First-principles data

formula; symmetry; system; method; remark; result
TiTe5; Cmmm; -; DFT (PBEsol); doubtful; N(E) within ~0.2 eV of EF 0.723 states/eV per atom
V-Co compound VCo; Pm3̄m, no. 221; ε = +3% along [111], all other strain components zero; v2-sregTM; -; "N(E) within ~0.2 eV of EF 0.661 states/eV per atom; average Fermi velocity 2.958 10⁵ m/s; spin polarization near the Fermi level 64.93 %; max. atomic spin moment ms 1.359 μB"
Cr4Mo3; C2/m; -; DFT (r2SCAN); -; N(E) within ~0.2 eV of EF 0.678 states/eV per atom
Sc-Pd-Cu-Ni compound ScPdCu₃Ni; R3m, no. 160; +0.5% (0001) biaxial strain; DFT (LDA); -; N(E) within ~0.2 eV of EF 0.426 states/eV per atom
Au2AsSe; R-3m; -; HSE12s; -; "N(E) within ~0.2 eV of EF 0.366 states/eV per atom; average Fermi velocity 8.595 10⁵ m/s"
fluorite-type lead(IV) oxide; -; -; hybrid DFT (HSE06); -; "N(E) within ~0.2 eV of EF 0.181 states/eV per atom; average Fermi velocity 2.132 10⁵ m/s"
potassium molybdenum bromide KMoBr₆; R3̄m, no. 166; fixed RbMoBr₆ cell; AM05; -; "N(E) within ~0.2 eV of EF 0.691 states/eV per atom; spin polarization near the Fermi level 98.86 %; max. atomic spin moment ms 0.839 μB"
Au3In; Pmmn; +1.5% shear strain between [010] and [100]; DFT (r2SCAN); -; "N(E) within ~0.2 eV of EF 0.292 states/eV per atom; total energy per atom referenced to zero strain 0.480 meV/atom; shear stress 0.505 GPa"